Calculated properties

crystal & space group & system & method & result \\
\hline
wurtzite-stannite Ag2ZnSiS4 & - & at 300 K & r²SCAN & κ_ph 0.99 W m-1 K-1; k_L (no isotope scattering) 1.0 W m-1 K-1; κ_lat (grain size 100 nm) 0.72 W m-1 K-1; thermal diffusivity α (lattice only) 0.56 mm²/s; C_V/V 1.77 MJ/(m³ K); C_v-weighted anharmonic phonon linewidth as % of frequency 4.2 \\
Be1 Mg1 S2 & Cm & at 300 K & r²SCAN & κ_ph 21 W m-1 K-1; k_L (no isotope scattering) 22 W m-1 K-1; κ_lat (grain size 100 nm) 12 W m-1 K-1; thermal diffusivity α (lattice only) 12 mm²/s; C_V/V 1.85 MJ/(m³ K); C_v-weighted anharmonic phonon linewidth as % of frequency 0.74 \\
double perovskite Ba2MnMoO6 & Fm-3m & at 600 K & r²SCAN+U & κ_ph 2.0 W m-1 K-1; k_L (no isotope scattering) 2.0 W m-1 K-1; κ_lat (grain size 100 nm) 1.8 W m-1 K-1; thermal diffusivity α (lattice only) 0.69 mm²/s; C_V/V 2.84 MJ/(m³ K); C_v-weighted anharmonic phonon linewidth as % of frequency 7.1 \\
Sc2TiO5 & Cmc21 & at 600 K & r²SCAN & κ_L,a 4.9 W m-1 K-1; lattice thermal conductivity κ_l in the b direction 4.0 W m-1 K-1; phonon thermal conductivity parallel to c 4.6 W m-1 K-1 \\
Nb1 O4 V1 & C2/m & at 300 K & r²SCAN+U & κ_L,a 11 W m-1 K-1; lattice thermal conductivity κ_l in the b direction 18 W m-1 K-1; phonon thermal conductivity parallel to c 10 W m-1 K-1 \\
Eu1 Fe1 O6 Te1 & P-31c & at 600 K & r²SCAN+U & κ_ph 3.0 W m-1 K-1; k_L (no isotope scattering) 3.1 W m-1 K-1; κ_lat (grain size 100 nm) 2.6 W m-1 K-1; thermal diffusivity α (lattice only) 1.0 mm²/s; C_V/V 2.97 MJ/(m³ K); C_v-weighted anharmonic phonon linewidth as % of frequency 3.1 \\
NdHo3S6 & P21/m & at 300 K & r²SCAN & κ_ph 3.5 W m-1 K-1; k_L (no isotope scattering) 3.5 W m-1 K-1; κ_lat (grain size 100 nm) 2.3 W m-1 K-1; thermal diffusivity α (lattice only) 2.1 mm²/s; C_V/V 1.64 MJ/(m³ K); C_v-weighted anharmonic phonon linewidth as % of frequency 1.8 \\
VMoO5 (vanadyl molybdate) & P4/n & at 600 K & r²SCAN+U+rVV10 & κ_ph 3.0 W m-1 K-1; k_L (no isotope scattering) 3.1 W m-1 K-1; κ_lat (grain size 100 nm) 2.6 W m-1 K-1; thermal diffusivity α (lattice only) 1.0 mm²/s; C_V/V 2.94 MJ/(m³ K); C_v-weighted anharmonic phonon linewidth as % of frequency 4.0 \\
Ge1 Rh1 Te3 & R-3 & at 600 K & r²SCAN+rVV10 & κ_L,a 7.9 W m-1 K-1; lattice thermal conductivity κ_l in the b direction 7.9 W m-1 K-1; phonon thermal conductivity parallel to c 0.80 W m-1 K-1 \\
Al1 O6 Sc1 W1 & P-31c & at 300 K & r²SCAN & κ_L,a 6.5 W m-1 K-1; lattice thermal conductivity κ_l in the b direction 6.5 W m-1 K-1; phonon thermal conductivity parallel to c 6.1 W m-1 K-1 \\
Cl1 In1 S4 Sb2 & C2/m & at 300 K & r²SCAN+rVV10 & κ_L,a 1.1 W m-1 K-1; lattice thermal conductivity κ_l in the b direction 2.5 W m-1 K-1; phonon thermal conductivity parallel to c 0.64 W m-1 K-1 \\
CaBi2Se4 & R-3m & at 600 K & r²SCAN+rVV10 & κ_L,a 1.6 W m-1 K-1; lattice thermal conductivity κ_l in the b direction 1.6 W m-1 K-1 \\
Cr1 F6 K1 Zn1 & P-31c & at 300 K & r²SCAN+U & κ_L,a 2.7 W m-1 K-1; lattice thermal conductivity κ_l in the b direction 2.7 W m-1 K-1; phonon thermal conductivity parallel to c 0.96 W m-1 K-1 \\
Be1 S2 Zn1 & Cm & at 300 K & r²SCAN & κ_L,a 17 W m-1 K-1; lattice thermal conductivity κ_l in the b direction 24 W m-1 K-1; phonon thermal conductivity parallel to c 17 W m-1 K-1 \\
Ba1 Ni1 O6 Se2 & C2/c & at 300 K & r²SCAN+U & κ_ph 1.4 W m-1 K-1; k_L (no isotope scattering) 1.4 W m-1 K-1; κ_lat (grain size 100 nm) 1.2 W m-1 K-1; thermal diffusivity α (lattice only) 0.68 mm²/s; C_V/V 2.01 MJ/(m³ K); C_v-weighted anharmonic phonon linewidth as % of frequency 4.5 \\
MnUO4 (manganese uranate) & Imma & at 300 K & r²SCAN+U & κ_L,a 6.5 W m-1 K-1; lattice thermal conductivity κ_l in the b direction 8.4 W m-1 K-1; phonon thermal conductivity parallel to c 5.3 W m-1 K-1 \\
Hg1 K2 Rb2 Sb2 & R-3m & at 300 K & r²SCAN+rVV10 & κ_L,a 0.82 W m-1 K-1; lattice thermal conductivity κ_l in the b direction 0.82 W m-1 K-1; phonon thermal conductivity parallel to c 0.78 W m-1 K-1 \\
Al1 Te2 Y1 & Pm & at 600 K & r²SCAN+rVV10 & κ_L,a 2.1 W m-1 K-1; lattice thermal conductivity κ_l in the b direction 2.2 W m-1 K-1; phonon thermal conductivity parallel to c 1.5 W m-1 K-1 \\
In1 S4 Sb1 & P2/m & at 300 K & r²SCAN+rVV10 & κ_L,a 10 W m-1 K-1; lattice thermal conductivity κ_l in the b direction 12 W m-1 K-1; phonon thermal conductivity parallel to c 1.9 W m-1 K-1 \\
As4 Fe1 & C2/m & at 300 K & r²SCAN & κ_L,a 26 W m-1 K-1; lattice thermal conductivity κ_l in the b direction 29 W m-1 K-1; phonon thermal conductivity parallel to c 21 W m-1 K-1 \\
O4 Pt1 Zn2 & Imma & at 300 K & r²SCAN & κ_ph 20 W m-1 K-1; k_L (no isotope scattering) 20 W m-1 K-1; κ_lat (grain size 100 nm) 8.7 W m-1 K-1; thermal diffusivity α (lattice only) 7.0 mm²/s; C_V/V 2.85 MJ/(m³ K); C_v-weighted anharmonic phonon linewidth as % of frequency 1.5 \\
Al1 Fe1 S7 Sm3 & P63 & at 300 K & r²SCAN & κ_L,a 0.53 W m-1 K-1; lattice thermal conductivity κ_l in the b direction 0.53 W m-1 K-1; phonon thermal conductivity parallel to c 0.95 W m-1 K-1 \\
Na2 O12 Te4 W1 & C2/c & at 300 K & r²SCAN & κ_L,a 1.4 W m-1 K-1; lattice thermal conductivity κ_l in the b direction 1.0 W m-1 K-1; phonon thermal conductivity parallel to c 1.2 W m-1 K-1 \\
V2O3F & Imma & at 600 K & r²SCAN+U & κ_ph 7.4 W m-1 K-1; k_L (no isotope scattering) 7.4 W m-1 K-1; κ_lat (grain size 100 nm) 6.0 W m-1 K-1; thermal diffusivity α (lattice only) 2.0 mm²/s; C_V/V 3.65 MJ/(m³ K); C_v-weighted anharmonic phonon linewidth as % of frequency 2.6 \\